Computed values

Ta$_{2}$VMn (P4/mmm)
functional: r2SCAN
unscreened plasma energy of free electrons: 4.89 eV
least unscreened plasma energy over polarisations: 4.49 eV
lowest plasmon: 20.98 eV
sunlight absorbed by an opaque piece: 40 %
daylight through a 10 nm film: 19 %
width of hyperbolic range: 0.00 eV

SrMgZnSn$_{2}$ (I$\bar{4}$m2)
functional: r2SCAN
unscreened plasma energy of free electrons: 2.76 eV
least unscreened plasma energy over polarisations: 2.69 eV
lowest plasmon: 11.99 eV
sunlight absorbed by an opaque piece: 49 %
daylight through a 10 nm film: 16 %
width of hyperbolic range: 0.00 eV

ScNiAl$_{2}$ (Cmcm)
functional: r2SCAN
unscreened plasma energy of free electrons: 4.06 eV
least unscreened plasma energy over polarisations: 3.16 eV
lowest plasmon: 15.60 eV
plasmonic quality −ε1/ε2 at 633 nm: 0.12
sunlight absorbed by an opaque piece: 43 %
daylight through a 10 nm film: 25 %

CrNi$_{2}$Pd (P4/mmm)
functional: r2SCAN
unscreened plasma energy of free electrons: 3.96 eV
least unscreened plasma energy over polarisations: 3.02 eV
plasmonic quality −ε1/ε2 at 633 nm: 0.39
sunlight absorbed by an opaque piece: 30 %
daylight through a 10 nm film: 16 %
width of hyperbolic range: 0.00 eV

Sr$_{2}$CaZn$_{4}$Ga$_{3}$ (P$\bar{4}$m2)
functional: r2SCAN
unscreened plasma energy of free electrons: 4.31 eV
least unscreened plasma energy over polarisations: 3.84 eV
lowest plasmon: 11.70 eV
plasmonic quality −ε1/ε2 at 633 nm: 0.11
sunlight absorbed by an opaque piece: 38 %
daylight through a 10 nm film: 23 %

YPtCuSn$_{2}$ (I$\bar{4}$m2)
functional: r2SCAN
unscreened plasma energy of free electrons: 5.33 eV
least unscreened plasma energy over polarisations: 4.75 eV
lowest plasmon: 12.77 eV
plasmonic quality −ε1/ε2 at 633 nm: 0.05
sunlight absorbed by an opaque piece: 44 %
daylight through a 10 nm film: 31 %

CoRhPt (I4mm)
functional: r2SCAN
unscreened plasma energy of free electrons: 6.86 eV
least unscreened plasma energy over polarisations: 5.74 eV
plasmonic quality −ε1/ε2 at 633 nm: 0.86
sunlight absorbed by an opaque piece: 25 %
daylight through a 10 nm film: 16 %
width of hyperbolic range: 0.00 eV

MgZr$_{2}$Ge$_{2}$ (P4/mbm)
functional: r2SCAN
unscreened plasma energy of free electrons: 1.73 eV
least unscreened plasma energy over polarisations: 1.64 eV
lowest plasmon: 17.04 eV
sunlight absorbed by an opaque piece: 49 %
daylight through a 10 nm film: 23 %
width of hyperbolic range: 0.00 eV

TiNb$_{14}$Al (P4/mmm)
functional: r2SCAN
unscreened plasma energy of free electrons: 5.52 eV
least unscreened plasma energy over polarisations: 5.40 eV
lowest plasmon: 20.63 eV
plasmonic quality −ε1/ε2 at 633 nm: 0.54
sunlight absorbed by an opaque piece: 31 %
daylight through a 10 nm film: 24 %

Zr$_{2}$TiZnC (P4/mmm)
functional: r2SCAN
unscreened plasma energy of free electrons: 1.73 eV
least unscreened plasma energy over polarisations: 1.40 eV
lowest plasmon: 16.34 eV
sunlight absorbed by an opaque piece: 50 %
daylight through a 10 nm film: 22 %
width of hyperbolic range: 0.00 eV

LaPt$_{6}$Ge$_{3}$Si (P$\bar{6}$m2)
functional: r2SCAN
unscreened plasma energy of free electrons: 2.81 eV
least unscreened plasma energy over polarisations: 2.47 eV
lowest plasmon: 16.75 eV
sunlight absorbed by an opaque piece: 47 %
daylight through a 10 nm film: 28 %
width of hyperbolic range: 0.00 eV

Mg$_{3}$Rh$_{4}$Sb (R$\bar{3}$m)
functional: r2SCAN
unscreened plasma energy of free electrons: 4.11 eV
lowest plasmon: 18.03 eV
plasmonic quality −ε1/ε2 at 633 nm: 0.10
sunlight absorbed by an opaque piece: 44 %
daylight through a 10 nm film: 27 %
width of hyperbolic range: 0.00 eV

PdPtCu2 (P4/mmm)
functional: r2SCAN
unscreened plasma energy of free electrons: 5.99 eV
least unscreened plasma energy over polarisations: 5.60 eV
plasmonic quality −ε1/ε2 at 633 nm: 0.36
sunlight absorbed by an opaque piece: 34 %
daylight through a 10 nm film: 24 %
width of hyperbolic range: 0.00 eV

Ta$_{3}$Au$_{4}$ (I4/mmm)
functional: r2SCAN
unscreened plasma energy of free electrons: 3.36 eV
least unscreened plasma energy over polarisations: 1.84 eV
lowest plasmon: 12.85 eV
sunlight absorbed by an opaque piece: 46 %
daylight through a 10 nm film: 25 %
width of hyperbolic range: 0.00 eV

Ca$_{2}$AuGe (P4/mmm)
functional: r2SCAN
unscreened plasma energy of free electrons: 4.51 eV
least unscreened plasma energy over polarisations: 3.49 eV
lowest plasmon: 11.75 eV
plasmonic quality −ε1/ε2 at 633 nm: 1.2
sunlight absorbed by an opaque piece: 33 %
daylight through a 10 nm film: 44 %

YNiCuSn (F$\bar{4}$3m)
functional: r2SCAN
unscreened plasma energy of free electrons: 3.80 eV
lowest plasmon: 14.35 eV
plasmonic quality −ε1/ε2 at 633 nm: 0.25
sunlight absorbed by an opaque piece: 46 %
daylight through a 10 nm film: 29 %
mean interband ε2 from 800 to 2500 nm: 28

Mg2Hf2Rh3 (R-3m)
functional: r2SCAN
unscreened plasma energy of free electrons: 4.22 eV
least unscreened plasma energy over polarisations: 3.19 eV
lowest plasmon: 13.15 eV
sunlight absorbed by an opaque piece: 44 %
daylight through a 10 nm film: 28 %
width of hyperbolic range: 0.00 eV

La$_{2}$Pd$_{4}$GeP$_{3}$ (P4mm)
functional: r2SCAN
unscreened plasma energy of free electrons: 4.14 eV
least unscreened plasma energy over polarisations: 4.07 eV
lowest plasmon: 14.72 eV
sunlight absorbed by an opaque piece: 51 %
daylight through a 10 nm film: 34 %
width of hyperbolic range: 0.00 eV

HfIr3Ga2 (P4/mmm)
functional: r2SCAN
unscreened plasma energy of free electrons: 5.68 eV
least unscreened plasma energy over polarisations: 5.57 eV
lowest plasmon: 21.79 eV
sunlight absorbed by an opaque piece: 47 %
daylight through a 10 nm film: 23 %
width of hyperbolic range: 0.00 eV

Ba$_{2}$NiP$_{2}$ (C2/m)
functional: r2SCAN+rVV10
unscreened plasma energy of free electrons: 1.91 eV
least unscreened plasma energy over polarisations: 0.92 eV
lowest plasmon: 11.41 eV
sunlight absorbed by an opaque piece: 62 %
daylight through a 10 nm film: 44 %
width of hyperbolic range: 0.12 eV

Ti$_{3}$In (Pm$\bar{3}$n)
functional: r2SCAN
unscreened plasma energy of free electrons: 2.01 eV
lowest plasmon: 16.08 eV
plasmonic quality −ε1/ε2 at 633 nm: 0.28
sunlight absorbed by an opaque piece: 40 %
daylight through a 10 nm film: 25 %
mean interband ε2 from 800 to 2500 nm: 47

Sc6Ge2SiTe3 (C2/m)
functional: r2SCAN
unscreened plasma energy of free electrons: 2.23 eV
least unscreened plasma energy over polarisations: 2.12 eV
lowest plasmon: 16.32 eV
sunlight absorbed by an opaque piece: 56 %
daylight through a 10 nm film: 35 %
width of hyperbolic range: 0.00 eV

PtAuZn2 (P4/mmm)
functional: r2SCAN
unscreened plasma energy of free electrons: 7.56 eV
least unscreened plasma energy over polarisations: 6.77 eV
lowest plasmon: 14.90 eV
plasmonic quality −ε1/ε2 at 633 nm: 1.6
sunlight absorbed by an opaque piece: 27 %
daylight through a 10 nm film: 45 %

Rh$_{5}$InAl$_{4}$ (P4/mmm)
functional: r2SCAN
unscreened plasma energy of free electrons: 4.63 eV
least unscreened plasma energy over polarisations: 4.57 eV
lowest plasmon: 19.34 eV
plasmonic quality −ε1/ε2 at 633 nm: 0.05
sunlight absorbed by an opaque piece: 45 %
daylight through a 10 nm film: 31 %

Mg$_{6}$GaSn$_{5}$ (P2/m)
functional: r2SCAN
unscreened plasma energy of free electrons: 8.86 eV
least unscreened plasma energy over polarisations: 7.69 eV
lowest plasmon: 12.89 eV
plasmonic quality −ε1/ε2 at 633 nm: 0.35
sunlight absorbed by an opaque piece: 18 %
daylight through a 10 nm film: 17 %

La2CuPN (P21/m)
functional: r2SCAN
unscreened plasma energy of free electrons: 2.32 eV
least unscreened plasma energy over polarisations: 1.59 eV
lowest plasmon: 13.25 eV
sunlight absorbed by an opaque piece: 64 %
daylight through a 10 nm film: 49 %
width of hyperbolic range: 0.00 eV

Sr$_{2}$LaMg$_{9}$ (R$\bar{3}$m)
functional: r2SCAN
unscreened plasma energy of free electrons: 3.49 eV
least unscreened plasma energy over polarisations: 3.38 eV
lowest plasmon: 9.94 eV
plasmonic quality −ε1/ε2 at 633 nm: 0.91
sunlight absorbed by an opaque piece: 30 %
daylight through a 10 nm film: 36 %

Ni$_{5}$Si$_{3}$ (P6$_{3}$/mcm)
functional: r2SCAN
unscreened plasma energy of free electrons: 3.62 eV
least unscreened plasma energy over polarisations: 3.11 eV
lowest plasmon: 19.49 eV
sunlight absorbed by an opaque piece: 47 %
daylight through a 10 nm film: 26 %
width of hyperbolic range: 0.00 eV

Au$_{8}$Ga$_{2}$Sn (C2/m)
functional: r2SCAN
unscreened plasma energy of free electrons: 6.10 eV
least unscreened plasma energy over polarisations: 5.75 eV
lowest plasmon: 10.72 eV
plasmonic quality −ε1/ε2 at 633 nm: 1.1
sunlight absorbed by an opaque piece: 24 %
daylight through a 10 nm film: 25 %

TiPt$_{6}$Sb (P4/mmm)
functional: r2SCAN
unscreened plasma energy of free electrons: 2.78 eV
least unscreened plasma energy over polarisations: 2.65 eV
lowest plasmon: 12.98 eV
sunlight absorbed by an opaque piece: 42 %
daylight through a 10 nm film: 12 %
width of hyperbolic range: 0.00 eV

CaAl$_{3}$Ge (I4mm)
functional: r2SCAN
unscreened plasma energy of free electrons: 5.44 eV
least unscreened plasma energy over polarisations: 4.48 eV
lowest plasmon: 14.00 eV
sunlight absorbed by an opaque piece: 40 %
daylight through a 10 nm film: 17 %
width of hyperbolic range: 0.00 eV

LaIr$_{2}$Ga$_{2}$ (P4/nmm)
functional: r2SCAN
unscreened plasma energy of free electrons: 3.85 eV
least unscreened plasma energy over polarisations: 3.03 eV
lowest plasmon: 13.72 eV
sunlight absorbed by an opaque piece: 43 %
daylight through a 10 nm film: 21 %
width of hyperbolic range: 0.00 eV